Calculated properties

cubic Ti3Te (space group No. 223); HSE06; computed VBM–CBM gap 0.0 eV
cubic MgPtCuIn (space group No. 216), nickel-for-copper substitution (NiCu), 1 in 8; PBEsol; ΔE_sub -0.1 eV
tetragonal Sc2RuNi(110) slab (space group No. 123), 11.2 Å film; r²SCAN; work function 3.9 eV
hexagonal Hf2GeN (space group No. 194); AM05; electronic DOS in a window of about ±0.4 eV centered on the Fermi energy 0.382 states/eV per atom